First-principles data

defective monoclinic Hf₀.₂₅Zr₀.₇₅O₂ (P21/c) containing non-charge-compensated O vacancies, 3.12% of O sites, σ = 0, single SQS configuration, Zr₂₄Hf₈O₆₂; r2SCAN+rVV10 (remark: not checked against measurements); calculated band gap E_g (counting any defect levels): 1.0 eV